Simulation summary

According to r²SCAN, N on O's site in amorphous InGaZnO4 of low density (5.24 g/cm³) (at an O site originally bonded to Zn at 2.02 Å, Zn at 2.04 Å, In at 2.22 Å, In at 2.23 Å) (remark: a learned potential made the glass; not checked against measurements, and a related check on crystals missed; a single hole may be bound too weakly; one site in one model; includes a lasting rearrangement of the glass) has an E<sub>c</sub> − ε(+/0) of 0.74 eV and an ε(+/0) − E<sub>v</sub> of 0.82 eV.

At the DD-PBE0 on HSE06 geometries level, the fluorine-phosphorus pair (F<sub>O</sub>–P<sub>Si</sub>) in α-quartz silica (charge -1, spin 1/2, about C1 symmetry, nucleus: Si with 4 O at 1.59 to 1.63 Å, 4.38 Å from the atom with the most spin) (remark: this charge is never the stable one; the isotropic part lacks core polarization) shows an isotropic ²⁹Si hyperfine parameter A<sub>iso</sub> of -32.5 MHz and a ²⁹Si anisotropic hyperfine parameter b (with A∥ = a + 2b) of -1.54 MHz.